DFT results

Crystal  Space group  Case  Method  Remark  Result
orthorhombic TiCo6Al6  Immm  +1% biaxial strain in the (001) plane  SevenNet-l3i5 (machine-learned potential)  -  volume 13 Å³/atom
rhombohedral MgFeCl6  R-3  spins alternating (10-11) planes  PBEsol  -  density 3.032 g/cm³; mean distance to the nearest neighbour 2.265 Å
hexagonal krypton  P63/mmc  -  r2SCAN+D3(BJ)  -  energy relative to the fcc structure -0.01 meV/atom
tetragonal MgPbZn2Se4  I-42m  on the lattice of MgCdZn2Se4  M05-2X  -  calculated band gap 3.6 eV
FeIr2Co  Pmmn  +2% biaxial strain in the (001) plane  PBEsol+SOC  -  net moment 0.6 μB/atom
GaAl4AsSb4  Imm2  at 1 GPa  PBEsol  -  volume 27 Å³/atom
Mn14FeGa  Amm2  -  PBEsol  doubtful  net moment 0.1 μB/atom
monoclinic Cu2CdSnO4  C2  -  r2SCAN+rVV10  -  reflectance at 589 nm 26.37 %; refractive index at 589 nm 1.783; extinction coefficient at 589 nm 1.393; refractive index at 193 nm 1.332; extinction coefficient at 193 nm 1.152
TaNb2W5  Amm2  -  r2SCAN  -  energy of formation -0.1 eV/atom
triclinic C12H10Cl2ZnN2O4  P-1  -  LDA  -  calculated smallest direct gap 2.358 eV
trigonal ordered Cd0.25Mg0.75S0.625Te0.375  P3m1  -1% biaxial strain in the (0001) plane  B3LYP  -  calculated smallest direct gap 1.684 eV
HfTi2Se6  P-31c  -  r2SCAN+D3(BJ)  -  energy of formation -1.4 eV/atom
orthorhombic ordered Hg0.75Zn0.25S  Amm2  -  PBEsol  -  energy of formation -0.3 eV/atom
rhombohedral PtHgF6  R-3  -  WC  -  hole mass (harmonic mean over directions) 2.824 m_e
Ba2CoPtN  P4/mmm  -  HSEsol  not the ground state; doubtful  bulk modulus 79 GPa
tetragonal UMn2Sn2  I4/mmm  -  PBEsol+SOC  not the ground state; doubtful: the average over energy may be far from the value at the Fermi level itself, and can even change the other way  density of states within about 0.2 eV of the Fermi level 1.798 states/eV per atom